We ran optB86b-vdW on NbV$_3$O$_8$ (Pmm2) and found that its N(E) within ~0.4 eV of E$_F$ is 0.348 states/eV per atom, its spin polarization near E$_F$ is 66.02 % and its largest atomic spin magnetic moment is 1.350 Bohr magnetons.